Q: What does r2SCAN and r2SCAN+rVV10 give for C12H10Cl2HgN2O4 in P-1?
A: The highest infrared-active longitudinal optical mode frequency is 3193 cm^-1.

Q: What does r²SCAN give for Sc2Rh4ZnGa in P4/mmm, no. 123?
A: The ω_max is 300 cm^-1, the average phonon frequency is 173 cm^-1, the first-moment Debye temperature is 331 K, the widest phononic band gap is 34 cm^-1, the vibrational energy at 0 K is 32.1 meV per atom and the isochoric specific heat capacity (298 K) is 0.294 kJ/(kg K).

Task: estimate the PBEsol+U result for Ba4AgF10 in R-3m (remark: without LO-TO splitting).
Answer: highest Γ-point phonon frequency 431 cm^-1

Task: estimate the r2SCAN + SOC result for ScIrSi in Pnma, no. 62 (remark: The undoped crystal's own electrons and holes change the coefficient by 10 μV/K or more up to 10²¹ per cm³ at 300 K, up to 10²¹ at 600 K and up to 10²¹ at 900 K, and the second set's often at heavier doping and lower temperature too. Those values, of which some even have their sign reversed, hang on the overlap, and on giving electrons and holes the same relaxation time. HSE06 gives these bands no gap).
Answer: undoped conductivity σ along lattice vector c divided by scattering time τ at 300 K 81 ×10¹⁸ per Ω m s, undoped conductivity σ along lattice vector c divided by scattering time τ at 600 K 81 ×10¹⁸ per Ω m s and undoped conductivity σ along lattice vector c divided by scattering time τ at 900 K 82 ×10¹⁸ per Ω m s

Task: estimate the r²SCAN result for Li2BaSiO4 in P6_3cm, no. 185.
Answer: peak center of the strongest Raman line 842 cm^-1, percentage of the total Raman spectral area in the strongest line 19, scattering efficiency of the most intense Raman band 16 ×10⁻⁹ per cm per sr, differential Raman cross section per unit volume summed over all lines 88 ×10⁻⁹ per cm per sr and isotropic average of the electronic dielectric tensor 2.92

Q: What does r²SCAN give for banalsite (Na2BaAl4Si4O16) in Iba2, no. 45 (T = 300 K)?
A: The upper cut-off frequency enclosing 50% of the integrated spectral thermal conductivity κ(ω) is 52 cm^-1 and the upper cut-off frequency enclosing 90% of the integrated spectral thermal conductivity κ(ω) is 265 cm^-1.

Task: estimate the r²SCAN result for SrHo2S4 in Pnma, no. 62.
Answer: isochoric specific heat capacity (298 K) 0.298 kJ/(kg K)

Q: What does r2SCAN+rVV10 give for Ba2Mg2As2O in P6_3/mmc, no. 194?
A: The Ba-projected ⟨ωph⟩ is 93 cm^-1, the Mg-projected ⟨ωph⟩ is 266 cm^-1, the As-projected ⟨ωph⟩ is 132 cm^-1 and the O-projected ⟨ωph⟩ is 365 cm^-1.